First-principles data

At the PBEsol on HSE06 geometries level, the complex formed by Te at a substitutional site and Al at a substitutional site (Te_{Si}–Al_{Si}) in Si (silicon) (charge 0, spin 1/2, about C3v symmetry, nucleus: Si with 4 Si at 2.36 Å, 4.49 Å from the atom with the most spin, mean of 3 alike) (remark: the cell is far too small for this state; the isotropic part lacks core polarization) shows an isotropic ²⁹Si hyperfine coupling a of -23.7 MHz and an axial ²⁹Si hyperfine coupling b (A∥ = a + 2b) of 0.04 MHz.